DFT results

PET-OMat-S (machine-learned potential) run on TaCo2In (P4/mmm) finished: Hill-averaged shear modulus G_H = 51.96 GPa, polycrystalline Young's modulus (Hill) = 139.2 GPa, c11 = 205.0 GPa, c12 = 149.2 GPa, c13 = 106.2 GPa, c33 = 182.2 GPa
HSE06 run on wurtzite GaAs (P63mc) finished: calculated energy gap = 1.3 eV [observed: GaAs (sphalerite, F-43m): band gap = 1.43 eV (at Γ)]
PBEsol run on PtCuGaAl (F-43m) finished: ΔH_f = -0.5 eV atom⁻¹
PBEsol run on Rb2MgBr2Cl2 (I4/mmm) finished: ΔH_f = -1.9 eV atom⁻¹
SevenNet-l3i5 (machine-learned potential) run on Sb2TeO6 (Ccce) (remark: without LO-TO splitting) finished: maximum zone-center phonon frequency (no LO-TO splitting) = 700 cm⁻¹
r²SCAN run on Ti4Mn3Rh (P4/mmm), -4.5% uniaxial strain along [110] finished: uniaxial stress (+ tensile, − compressive) = -8.828 GPa
LDA run on La4Au3Zn (Pmm2) finished: calculated energy gap = 0.0 eV
vdW-DF3-opt1 run on Zr2B3 (Cmcm) (remark: doubtful: it includes the strain energy of another functional's geometry) finished: ΔH_f = -0.9 eV atom⁻¹
r²SCAN run on Ba2Zr2S5 (P4/mmm) finished: bulk modulus B = 63 GPa
LDA run on VOCl2 (C2/m) finished: total magnetic moment per atom = 0.2 Bohr magnetons per atom
SCAN run on Hf2NbB6 (P6/mmm) finished: ΔH_f = -0.9 eV atom⁻¹
PET-OMat-S (machine-learned potential) run on VMnCo6 (P-6m2) finished: c44 = 105.1 GPa, VRH Poisson's ratio = 0.199, speed of sound (longitudinal, polycrystalline) = 6.113 km s⁻¹, polycrystalline transverse sound velocity = 3.746 km s⁻¹, Debye temperature from elastic constants = 559.9 K